DFT results

- Ti2Mn2CoSn (P-3m1, trigonal): r2SCAN meta-GGA largest atomic moment 3.05 μB, magnetisation 0.67 T, size of the spin polarisation at Fermi level 36 %, lead of parallel spins over the best other order 83 meV per magnetic atom
- CuAuO(SeO3) (P21/c): r2SCAN+rVV10 (remark: the magnetic order is undecided) largest atomic moment 0.65 μB, magnetisation 0.00 T, lead of parallel spins over the best other order -8 meV per magnetic atom
- TaFeC (P4/mmm, tetragonal): r2SCAN meta-GGA largest atomic moment 2.35 μB, magnetisation 0.00 T, size of the spin polarisation at Fermi level 0.00 %, lead of parallel spins over the best other order -8 meV per magnetic atom
- CuMnRhO4 (Imma, orthorhombic): r2SCAN+rVV10 largest atomic moment 2.74 μB, magnetisation 0.48 T, lead of parallel spins over the best other order 5 meV per magnetic atom; vs observed: CuMnRhO4 (spinel, Fd-3m): saturation moment per atom 0.336 μB (4.2 K)